Computed values

* Pb1 Yb1 Zn1 (space group P63mc, No. 186): r²SCAN volume 24 Å³ per atom